tetragonal Np₂Se₅ (space group P4₂/nmc) / r²SCAN / permittivity at 633 nm (ε1) 0.79 / permittivity at 633 nm (ε2) 4.0
cubic Ag₂Ru₂O₇ (space group Fd-3m) / r²SCAN / permittivity at 633 nm (ε1) -1.0 / permittivity at 633 nm (ε2) 13
Zr2NiSi3 (space group Fmmm) / r²SCAN / permittivity at 633 nm (ε1) 8.1 / permittivity at 633 nm (ε2) 22
orthorhombic NiAuSn₂ (space group Pmmn) / r²SCAN / permittivity at 633 nm (ε1) -11 / permittivity at 633 nm (ε2) 20
tetragonal SrRuIrSn₂ (space group P4/nmm) / r²SCAN / permittivity at 633 nm (ε1) -6.9 / permittivity at 633 nm (ε2) 19
BiCuSnS4 (space group Imma) / r²SCAN / permittivity at 633 nm (ε1) 10 / permittivity at 633 nm (ε2) 3.1
tetragonal SrCuAl₂Si (space group I4mm) / r²SCAN / permittivity at 633 nm (ε1) 12 / permittivity at 633 nm (ε2) 16
Ca6PtAg5 (space group Cmmm) / r²SCAN / permittivity at 633 nm (ε1) -10 / permittivity at 633 nm (ε2) 8.9
PuMnGe (space group P63/mmc) / r²SCAN / permittivity at 633 nm (ε1) 8.2 / permittivity at 633 nm (ε2) 19
Ba2RhSbO6 (space group Fm-3m) / r²SCAN / permittivity at 633 nm (ε1) 6.0 / permittivity at 633 nm (ε2) 0.31
Sc2MgZr (space group R3m) / r²SCAN / permittivity at 633 nm (ε1) -9.7 / permittivity at 633 nm (ε2) 15
trigonal CaAgAu₂Al₂ (space group P-3m1) / r²SCAN / permittivity at 633 nm (ε1) -5.7 / permittivity at 633 nm (ε2) 14